DFT results

Task: estimate the r2SCAN ΔSCF on r2SCAN+rVV10 geometries result for a surface Ta atom (bonded to H and 10 Ta; level with the adsorbate-free surface's top heavy atom; one of 2 alike) beside reacted HBr (split into Br (on Ta) and H (on Ta)) on pristine Ta(110) (surface coverage 0.81 nm⁻²) (remark: other products may be lower).
Answer: binding energy of the Ta 4f7/2 photoemission line (zero at the Fermi level, calibrated using one measured line) 21.92 eV, Ta 4f7/2 binding energy shift relative to the substrate peak 0.35 eV, Ta 4f7/2 CLS in the initial-state approximation, relative to the substrate peak 0.44 eV and final-state component of the Ta 4f7/2 CLS (referenced to the substrate line) -0.09 eV